Computed values

We ran PBE0-D3(BJ)//ωB97X-D3(BJ) on the exchange reaction TaHI$_{4}$(g) + AlH$_{3}$(g) → TaH$_{2}$I$_{3}$(g) + AlH$_{2}$I(g) (remark: not checked against measurements) and found that its reaction enthalpy ΔH$_{r}$ (298 K) is -15.6 kJ/mol.
We ran LDA on tetragonal P42/nmc ZrO$_{2}$ with Sc substituting 12.5% of the cation sites and charge-compensating vacancies on 3.12% of the O sites (lattice-matched to the polar phase's (111) plane under +2% biaxial strain, own minimum-energy orientation, cation disorder from a single Zr$_{28}$Sc$_{4}$O$_{62}$ SQS) (remark: the same calculation in r2SCAN+rVV10 missed its lab check; the tetragonal cell is distorted, and is tetragonal only on average) and found that its average clamped static dielectric constant is 36.5, its static ε^S$_{33}$ in the film frame, fourfold axis at ~55° to the film normal is 25.8, its lowest principal static dielectric constant at constant strain is 22.5, its intermediate principal component of the static permittivity tensor (clamped) is 31.5 and its largest principal static dielectric constant at fixed strain is 55.5.
When a free-standing (010) film of 6 cation layers cut from polar orthorhombic (Pca21) ZrO2 (polar axis c, 2×1 cell, bare, doped with 1 Ti for Zr per 54 Å² cell, dopants in the outermost cation layer) is calculated with PBEsol on r2SCAN+rVV10 geometries (remark: not checked against measurements), the energy of solution of rutile TiO$_{2}$ with formation of monoclinic ZrO$_{2}$ is -0.507 eV per Ti and the doping-induced change in the vacuum level difference (dopant-side surface minus opposite surface) is -0.12 eV.
When the aqueous reaction HCl + In(OH)2(NHInF2(H2O))(H2O) → In(OH)2(NH2)(H2O) + InF2Cl(H2O) (undissociated molecules at 1 mol/L in pure water, no explicit solvent) is calculated with r2SCAN-D4/SMD//B3LYP-D4 (remark: checked against only a few measurements), the free energy of reaction ΔG$_{r}$ (T = 25 °C) is -68.4 kJ/mol.
When Al(acac)Cl$_{2}$* on Al-terminated NiAl(100) (acac: acetylacetonate) is calculated with detailed balance with unit sticking on r2SCAN+rVV10//rev-vdW-DF2 (remark: the same calculation in rev-vdW-DF2 missed its lab check on binding energies; an adsorbate has partly split), the log10 of the desorption rate constant in s⁻¹ at 200 °C is -21.2, the log10 of the desorption rate constant in s⁻¹ at 300 °C is -14.1 and the log10 of the desorption rate constant in s⁻¹ at 400 °C is -9.1.
We ran RPBE at r2SCAN's lattice on the N$_{\mathrm{O}}$–Sc$_{\mathrm{Hf}}$ center in orthorhombic HfO$_{2}$ (hafnia) (Pca2$_{1}$) (C1-symmetric defect at the 3-fold O site, q = 0) and found that its N-O bond distance at the defect site is 1.537 Å.
We ran PBEsol on HSE06 geometries on Sc on Y's site in cubic Y2O3 (Ia-3) (charge +1, spin 1/2, on the Y site with 6 O at a mean 2.28 Å, about C1 symmetry, nucleus: Sc with 6 O at 2.07 to 2.29 Å, part of the defect, 2.29 Å from the atom with the most spin) (remark: not checked against measurements) and found that its C$_{Q}$(⁴⁵Sc) is -21.8 MHz.
We ran r²SCAN on cleavage on the (001) plane of ZrO2 (P42/nmc) (tetragonal structure, cut between atomic planes 0.56 Å apart, with O outermost on both sides) (remark: on a k-mesh that may miss the band edges) and found that its calculated band gap at a rigid opening of 0.15 Å is 4.34 eV, its calculated band gap at a rigid opening of 0.3 Å is 4.09 eV, its calculated band gap at a rigid opening of 0.45 Å is 3.94 eV, its calculated band gap at a rigid opening of 0.6 Å is 3.87 eV, its calculated band gap at a rigid opening of 0.8 Å is 3.86 eV and its calculated band gap at a rigid opening of 1.05 Å is 3.90 eV.
We ran r2SCAN+rVV10 on the etch step (*N)(*O)2SiF + HF(g) → (*N)(*O)SiF2 + *OH (HF breaking the Si-O back bond, with a neighbouring group of the surface as the proton's relay) on amorphous Si$_{2}$N$_{2}$O surface with 1.7 NH$_{2}$/nm², 3.4 OH/nm² and 3.4 NH/nm² (at the reacting Si, whose initial neighbours F, O, O and N sit at 1.59, 1.62, 1.62 and 1.70 Å, with cleavage of the 1.62 Å bond, lateral cell area 1.18 nm²) (remark: not checked against measurements; its edge-sharing tetrahedra may be unusually reactive; one patch of a glass that a learned potential made; one site of one small amorphous model; the surface is metastable, as it has a lower form) and found that its ΔE (separated reactants → product) is -0.46 eV.
We ran r²SCAN on Mg/Ta co-doped tetragonal Hf$_{0.5}$Zr$_{0.5}$O$_{2}$ (P42/nmc) with 3.12% Mg and 6.25% Ta on the cation sites (cell and ions relaxed to zero stress, single Zr$_{15}$Hf$_{14}$Ta$_{2}$MgO$_{64}$ SQS cell) (remark: not checked against measurements) and found that its average ion-clamped dielectric constant ε$_{∞}$ is 4.89.
When splitting of SiH$_{2}$I$_{2}$* into SiH$_{2}$I* and I* on Si-terminated RhSi(011) in the MnP structure type, indexed with b < a < c, precovered by 12.6 Si per square nanometre (1.58 nm² surface supercell) is calculated with rev-vdW-DF2 (remark: this method missed its lab check on clean surfaces' barriers; the search may have missed a lower arrangement of the layer; it binds differently on the clean surface), the ΔE$_{TS}$ relative to the clean surface (gas-phase reference for both) is -0.09 eV.
We ran r2SCAN ΔSCF on r2SCAN+rVV10 geometries on a surface Si atom (bonded to 3 Co and 2 Si, and to Cl of the adsorbate; 0.1 Å below the adsorbate-free surface's top heavy atom; one of 2 alike) beside intact adsorbed WOCl4 on CoSi$_{2}$(111) (bare, Si-Co-Si termination) (adsorbed at an areal density of 0.91/nm²) (remark: its lab check passed, but had no case like this; partly dissociated, with a bond stretched by over 18%; at best metastable, as a reacted form is lower) and found that its Si 2p3/2 core-level binding energy relative to E$_{F}$ (calibrated against one experimental peak) is 99.37 eV, its binding energy offset of the silicon 2p3/2 photoemission peak from the substrate's own peak is -0.02 eV, its initial-state term of ΔE$_{B}$(Si 2p3/2) relative to the substrate line is 0.18 eV and its final-state contribution to the Si 2p3/2 core-level shift relative to the substrate peak is -0.20 eV.
We ran RPBE on diffusion of the interstitial F along the coincidence interface of Al3Sc(111) with Ta-terminated WC-type TaN(0001) (near-coincidence 1:4 cell, rotated through 0°, TaN layer under -1.6% and -1.6% in-plane strain) (remark: the same calculation in r2SCAN missed its lab check; an idealized interface) and found that its segregation energy relative to the same defect in bulk Al$_{3}$Sc (negative = favourable) is -0.24 eV.
We ran DD-r2SCAN on the Bi$_{\mathrm{Ge}}$–S$_{\mathrm{Ge}}$ center in Ge (germanium) (M$_{tot}$ = 1 μ_B at q = 0, M$_{tot}$ = 0 μ_B at q = -1) (remark: it has rearranged away from the named sites; one charge is never the lowest (negative U); from an extrapolated curve; such barriers missed their lab check, and real ones can be far lower) and found that its ΔE$_{b}$ for electron capture, q = 0 (classical, from potential energy curves along the configuration coordinate) is 0.06 eV, its Marcus barrier for electron capture in charge state 0 is 0.05 eV and its activation barrier for capture of a hole at charge -1, Marcus model is 0.08 eV.
We ran DD-PBE0 on HSE06 geometries on Co$_{\mathrm{Hf}}$ in tetragonal HfSiO$_{4}$ (hafnium orthosilicate) (I4$_{1}$/amd) (charge -1, spin 2, about C2v symmetry, nucleus: Co with 6 O at 2.03 to 2.12 Å, part of the defect and with the most spin) (remark: not checked against measurements) and found that its e²Qq/h (⁵⁹Co) is 219 MHz.
When the Sn$_{\mathrm{Ga}}$–V$_{\mathrm{Ga}}$ center in GaAs (gallium(III) arsenide) (charge -1, spin 1/2, about C1 symmetry, nucleus: As with 4 Ga at 2.45 to 2.48 Å, 4.07 Å from the atom with the most spin, the lower in isotropic coupling's size of 2 such) is calculated with r2SCAN on HSE06 geometries (remark: probably depends on the cell's size; sensitive to the k-mesh), the atomic spin population (Voronoi partitioning) is 0.037 electrons.
When the carbon recoil atom in hexagonal SiC (silicon carbide) (P6$_{3}$mc) (4H, one of the inequivalent sites, 4 bonds to Si, 192-atom cell, T = 0 K, recoil ~3° off [10$\bar{1}$0], 59° off the vector to a bonded neighbor, impact parameter b = 0.7 Å for Si lying 3.5 Å ahead) is calculated with r2SCAN molecular dynamics, the maximum excursion d$_{max}$ of the primary knock-on atom (PKA) following a recoil of 32.6 eV is 6.27 Å and the maximum excursion d$_{max}$ of the primary knock-on atom (PKA) following a recoil of 35.7 eV is 5.34 Å.
When the first transition state in the aqueous cleavage of the Ga-As bond of GaCl2(H2O)-AsH2 (a cluster model of GaAs) by OH⁻ (3 further explicit waters, etchant at 1 mol/L, hydrolysis; at this point: Ga-O forms and Ga-As breaks) is calculated with ωB97M-V/SMD//B3LYP-D4, the Wiberg bond index (WBI) for the Ga-As bond to the departing group is 0.26, the intrinsic atomic orbital (IAO) charge on the Ga center is 0.97 e, the IAO atomic charge on the departing As atom is -0.58 e and the Wiberg bond order of the Ga–O bond being formed is 0.45.
We ran r2SCAN with semicore states on an In atom (bonded to 5 O at 2.08 to 2.22 Å) in non-crystalline In–Ga–Zn oxide with [In]:[Ga]:[Zn] = 4:1:1 (defect-free quenched configuration #7) (remark: such values missed their lab check, which had only other elements; a learned potential made the glass) and found that its C_Q (e²qQ/h) of ¹¹⁵In is -177 MHz.
We ran optB86b-vdW on r2SCAN geometries on dissolved Cu in NbSi2 (P6222) (rich limits set by the pure elements or spontaneous vacancies, ignoring other compounds) (remark: the same calculation in r2SCAN missed its lab check) and found that its activation energy for Si-vacancy-mediated diffusion at equilibrium under Nb-rich conditions, referenced to the most stable site is 2.50 eV and its equilibrium E$_{a}$ for Si-vacancy-assisted diffusion from the ground-state site, Si-rich is 3.30 eV.
We ran r2SCAN+rVV10 on the band of the C-C stretch of CH3 bonded to C (mixed with the rock of CH3 bonded to C; skeletal bend at S bonded to C and three Mo; one mode per cell) at the reacting site after the step EtSH → SEt* + H* (EtSH dissociates at a bond to H) on bare molybdenum (110) substrate (1.1 nm² supercell) (remark: the product may have lower forms) and found that its assigned motion's contribution to the vibrational band is 60 %.
We ran DD-PBE0 on HSE06 geometries on La on Al's site next to interstitial Cu in alpha-Al2O3 (R-3c) (charge +3, spin 1, about C1 symmetry, nucleus: La with 9 O at 2.12 to 2.89 Å, part of the defect, 4.09 Å from the atom with the most spin) and found that its atomic spin population (Voronoi partitioning) is 0.003 electrons.
When an As atom (bonded to 1 As at 2.49 Å, 1 Ga at 2.53 Å and 2 In at 2.67 Å; 2.4 Å from the defect's centre; 6.9 Å into the In0.5Ga0.5As from the interface) at a Ga vacancy (charge +1; 8.4 Å into the In0.5Ga0.5As from the interface) in a stack of Al2O3 on As-terminated In0.5Ga0.5As(001) is calculated with HSE06 ΔSCF (remark: atoms' shifts narrowly missed their lab check; one small model of the interface; the alloy is an ordered stand-in; atoms move off their sites), the As 3d binding energy shift referenced to the average in the interior of defect-free In$_{0.5}$Ga$_{0.5}$As is 0.57 eV.
When an ordered monolayer of the thiol C10H5F17S (R-SH → RS* + H*, R = 1H,1H,2H,2H-perfluorodecyl, H* on a surface anion) on bare tetragonal SrTiO3(001), TiO2-ended (surface density 2.2 molecules per nm², 2 in each cell) is calculated with optB88-vdW on rev-vdW-DF2 geometries (remark: not checked against measurements), the reaction energy per molecule relative to the uncoated surface and gas-phase molecules (negative = favorable) is -2.27 eV.
We ran PBEsol ΔSCF on r2SCAN+rVV10 geometries on a C atom (in C5H4; bonded to 2 C, and to 3 Rh of the surface) of the adsorbed product of the step C5H5* → C5H4* + H* (earlier: Cp is adsorbed alone) on bare Rh(111) slab (adsorbed at an areal density of 1.01/nm²) (remark: not checked against measurements; the product may have lower forms) and found that its core-level C 1s binding-energy shift (relative to C bonded to H and 2 C in gaseous CpH, C-C 1.35 to 1.46 Å, after adding the adsorbate-free surface's work function) is -1.11 eV.
When an unsupported 0.63-nm-thick nanosheet with (110) faces, made of cubic PtAl$_{2}$ (platinum dialuminide) (Fm$\bar{3}$m) (thickness of 3 atomic planes) is calculated with r²SCAN, the relaxed interlayer distance between layers 1 and 2 from the top is 1.987 Å and the relaxed interlayer distance between layers 2 and 3 from the top is 1.987 Å.
When the B$_{\mathrm{C}}$–Mg$_{\mathrm{C}}$ center in cubic diamond (carbon) (charge 0, spin 1/2, about Cs symmetry, nucleus: B with 3 C at 1.52 Å and 1 Mg at 1.88 Å, part of the defect, 3.24 Å from the atom with the most spin) is calculated with HSE (remark: in a test radical the isotropic part was over 25% off the all-electron value), the isotropic hyperfine parameter a for ¹¹B is -5.63 MHz and the ¹¹B anisotropic hyperfine constant b (A∥ = a + 2b) is 0.54 MHz.
When Ag diffusion in bulk Cu is calculated with rev-vdW-DF2 (remark: the same calculation in r2SCAN missed its lab check), the energy barrier for migration of the pair formed by Ag on a Cu site and a Cu vacancy is 0.72 eV.
We ran DD-RSH-CAM on Na$_{\mathrm{Al}}$ in YAG (yttrium aluminum garnet) (16a site, CN = 6 (O), d$_{avg}$ = 1.92 Å) (remark: a lower state may be missing; a further charge may be stable) and found that its lowest stable charge state is -2 e.
We ran r2SCAN+rVV10//rev-vdW-DF2 on IrF6 adsorbed on Ir(111) precovered with 7.8 O per nm² (1.03 nm² cell) (remark: the same calculation in rev-vdW-DF2 missed its lab check on clean surfaces) and found that its E$_{ads}$ (negative if bound) is -2.15 eV and its change in adsorption energy relative to the clean surface (positive = weaker binding) is 0.76 eV.
When an O atom (bonded to 2 Ga and 2 Zn at 1.86 to 2.14 Å) in amorphous Ga-Zn oxide (Ga:Zn = 1:1) (defect-free, quenched sample 4) is calculated with r2SCAN with semicore states (remark: such values missed their lab check; a learned potential made the glass), the ¹⁷O quadrupole coupling C_Q (eQV_zz/h) is -2.25 MHz.
We ran r²SCAN on an O atom (bonded to 3 In and 1 Ga; 3.40 Å from the defect) at interstitial H (charge -1; as a hydroxyl; nearest metals In at 2.6 Å, In at 2.6 Å, In at 2.6 Å, Ga at 2.8 Å and In at 2.9 Å) in amorphous In-Ga oxide (In:Ga = 2:1) (remark: not checked against measurements; a learned potential made the glass; it may ionize in a larger cell; metals trap two of the electrons, and in HSE06 such forms are almost never as stable as charge +1; without the cell's charged background, about 0.2 eV higher per unit of positive charge; with the core hole its sign may differ) and found that its O 1s XPS binding energy shift (initial-state approximation) referenced to the mean of all O sites in the defect-free film is 0.60 eV and its initial-state O 1s core-level binding energy shift relative to the same atom in the defect-free structure is -0.27 eV.